First-principles data

Crystal & Functional & Remark & ε_s \\
\hline
amorphous Zn-Ge-Ga-Sn-O (cation ratio Zn:Ge:Ga:Sn = 53:25:13:9) & r2SCAN & a learned potential made the glass & 12.0 \\